Simulation summary

Compound	System	Method	Remark	log10 equilibrium constant (25 °C)
aqueous ligand substitution [CrO2(O2)(OH)]⁻ + H2O2 → [CrO(O2)2(OH)]⁻ + H2O	ligand, in any protonation state: peroxide	ωB97M-V/SMD//B3LYP-D4 with 12 explicit outer waters plus a DLPNO-CCSD(T) correction found without them	not checked against measurements, and ωB97M-V/SMD's mean absolute error on binding constants is 1.8 log units; a large T1 diagnostic	5.9